Task: estimate the r2SCAN result for the neutral B self-interstitial in WB4 (P6_3/mmc, No. 194) (40-atom simulation cell).
Answer: electronic DOS in a window of about ±0.4 eV centered on the Fermi energy 0.136 states/eV per atom

Task: estimate the WC result for a neutral Al antisite on the Zn site in Al2Zn3S5Se (R3, No. 146) (33-atom cell, chemical potentials of the pure elements) (remark: doubtful: it includes the strain energy of another functional's geometry).
Answer: defect formation enthalpy ΔH_f 1.15 eV

Q: What does GAM give for BaCoO2 (P3121)?
A: The electronic DOS in a window of about ±0.4 eV centered on the Fermi energy is 0.668 states/eV per atom, the spin polarisation of the electronic states near the Fermi level is -99.98 % and the largest on-site spin moment is 2.444 Bohr magnetons.

Q: What does r2SCAN+D3(BJ)-ATM give for a neutral Sc vacancy (13-fold site) in Mg3Sc4Rh (P4/mmm) (32-atom cell, from the pure elements)?
A: The defect formation enthalpy ΔH_f is 2.10 eV.